DFT results

| formula | case | method | remark | stable charge across the gap of amorphous In2O3 [e] |
|---|---|---|---|---|
| extra H atom at an interstitial site near the amorphous HfO2/amorphous In2O3 interface | depth of 0.9 Å in amorphous In2O3 from interface 1, 1 O neighbor(s) in charge state +1, 1 In neighbor(s) in charge state -1 | DFT-HSE06 | one site in one model; shallow levels aren't counted | 1 |